Compound; Space group; Case; Theory; Remark; Result
the aqueous cleavage of the Zr-O bond of ZrF3-OZr(OH)3 (a cluster model of ZrO2) by water; -; 3 further explicit waters, in pure water, hydrolysis; LC-ωPBE-D3(BJ)/SMD//B3LYP-D4; "this method missed its lab check; the change with temperature is unreliable; the metal has fewer neighbors than in many solids, so may react far more easily than its film; the metal may hold too few waters; ωB97M-V's barriers on metals are below measured ones; forms with a further bridge, which can be much lower, were left out"; "log10 of the Eyring rate constant per bond (s⁻¹) in pure water at 80 °C 5.2; log10 of the Eyring rate constant per bond (s⁻¹) in pure water at 160 °C 6.7"
hydroxylated rutile SnO2(110) with 4.7 terminal OH and 4.7 bridging OH per nm²; -; "reaction O-ZnEt* + H2O → O-Zn(OH)* + C2H6 (co-reactant's ligand exchange; following O-H* + ZnEt2 → O-ZnEt* + C2H6; the grafted Zn is bonded to one O and one OH of the surface), 1.29 nm² surface cell"; r2SCAN+rVV10; sensitive to the slab's thickness; "net charge of the reacting Zn atom from Bader analysis of the transition state 1.26 e; net charge of the reacting C atom from Bader analysis of the transition state -0.39 e; net charge of the reacting O atom from Bader analysis of the transition state -1.25 e; net charge of the reacting H atom from Bader analysis of the transition state 0.45 e"
cleavage of the Al–EtCp bond in adsorbed Al(N(CH3)2)2(EtCp) to give Al(N(CH3)2)2* + EtCp* on RuAl(100), Al-terminated; -; -; harmonic transition-state theory on r2SCAN+rVV10//rev-vdW-DF2; "the same calculation in rev-vdW-DF2 missed its lab check on barriers; an adsorbate's ring lies on the surface, and has nearly left its metal"; "200 °C forward rate constant, log10(k/s⁻¹) 7.3; 300 °C forward rate constant, log10(k/s⁻¹) 8.5; 400 °C forward rate constant, log10(k/s⁻¹) 9.4"
amorphous In-Ga-Zn oxide (In:Ga:Zn = 1:2:1); -; "nearest metal to an H on metal at an O vacancy holding one H (charge -1; with two electrons trapped on metals)"; LAK on r2SCAN geometries; "such values missed their lab check, which had only other elements; a learned potential made the glass; some sites may ionize in a larger cell; most sites are probably less stable than at charge +1"; "site-averaged magnitude of C_Q for ¹¹⁵In (4 sites with In in that position) 316 MHz; minimum magnitude of the ¹¹⁵In quadrupolar coupling constant C_Q over 4 In sites 187 MHz; max abs(C_Q) for ¹¹⁵In over 4 sites where that atom is In 409 MHz; 1σ width of the distribution of indium-115 quadrupolar coupling (C_Q) magnitudes over 4 In sites 93 MHz"
H-terminated 4H-SiC(0001) (one H per surface Si atom); -; etch step (*C)3Si• + IF5(g) → (*C)3SiF + IF4(g) (the dangling bond taking F from IF5), 0.98 nm² surface cell; r2SCAN+rVV10; "this method missed its lab check on barriers; no saddle was found; on the hexagonally stacked one of this polytype's two terraces; semilocal DFT tends to lower or remove radicals' barriers"; "reaction barrier relative to the initial structure of the pathway 0.00 eV; overall energy barrier (largest increase from any state to a subsequent one, including desorption) 0.32 eV"
α-alumina; -; H_i–Ca_Al center, charge +1, spin 1/2, about C1 symmetry, nucleus: H with 1 O at 0.99 Å and 1 Ca at 2.15 Å, part of the defect, 6.02 Å from the atom with the most spin; HSE; -; "¹H principal hyperfine coupling constant (smallest in magnitude) -0.48 MHz; intermediate-magnitude principal value of the ¹H hyperfine tensor -0.79 MHz; ¹H principal hyperfine coupling constant (largest in magnitude) 1.50 MHz"
2-atom Zn cluster on H-covered Si(100)-(2×1), each dimer atom bearing one H; -; lowest-energy structure found, unreacted with the surface; GGA-PBEsol; the same calculation in r2SCAN+rVV10 missed its lab check; "binding energy per atom relative to isolated adatoms (positive = bound) 0.12 eV; adatom detachment energy (one atom, final state an isolated adatom) 0.24 eV; E_f/atom, referenced to the bulk metal 1.09 eV; Eb = (E_slab + n E_atom − E_cluster/slab)/n 0.49 eV"
the aqueous oxidation of the Ge-H bond of Ge(SiH3)3-H (a cluster model of SiGe) by H2O2 with F⁻; -; 3 further explicit waters, etchant at 1 mol/L, its parts already together, one-step oxidation; ωB97M-V/C-PCM//B3LYP-D4; "this method missed its lab check; probably too high, as this functional overestimates saddles with a long O-O bond"; ΔGTS relative to separated reactants, Ge-O formation, H-O formation, Ge-H scission, O-O scission and H transfer, 25 °C 163.2 kJ/mol
H–Ge(100)(2×1) with one Ge–H bond per dimer atom; -; "Cl atom (in Cl3Si; bonded to Si; one of 3 alike) of the adsorbed product of the step Ge-H* + SiCl4 → Ge-SiCl3* + HCl, adsorbate coverage of 0.78 per nm²"; HSE06 ΔSCF on r2SCAN+rVV10 geometries; "its lab check passed, but had no case like this; the product may have lower forms"; Cl 2p3/2 core ionization energy (relative to the vacuum level of the surface with no adsorbate, calibrated using one experimental peak) 204.31 eV
W(110) with one threefold-site O atom per two top-layer W atoms (2×1 periodicity); -; "surface W atom (bonded to 10 W, and to Cl and Hf of the adsorbate; 1.1 Å below the adsorbate-free surface's top heavy atom) beside the adsorbed product of the step HfCl4 → HfCl3* + Cl*, adsorbate coverage of 0.88 per nm²"; r2SCAN on r2SCAN+rVV10 geometries; the product may have lower forms; "Q_Bader of W (ground state) 0.17 e; net Bader charge of the core-ionized tungsten atom, core-hole charge included -0.39 e"
amorphous Ga-Zn oxide (Ga:Zn = 1:1); -; "O atom (of a hydroxyl; neighbours Zn at 2.04 Å (which has 4 O), Zn at 2.08 Å (4 O), Zn at 2.15 Å (4 O); H at 0.983 Å; 0.98 Å from the defect) at interstitial H (charge +1; as a hydroxyl; nearest metals Zn at 2.4 Å, Zn at 2.5 Å, Zn at 2.5 Å, Ga at 3.0 Å and Zn at 3.0 Å), 1 eV broadening, energy scale calibrated to ZnO's measured peak"; r2SCAN with a full core hole; "not checked against measurements; a learned potential made the glass"; "O K-edge absorption cross section at the 1st of 2 peaks 1.73 Mb; absolute height of the 2nd of 2 peaks in the oxygen K-edge absorption spectrum 0.57 Mb"
dizirconium silicide; No. 140; V_Zr–N_i center; LAK + defect scattering theory; not checked against measurements; direction-averaged residual resistivity per atomic percent in the dilute limit 75.3 μΩ cm per at.%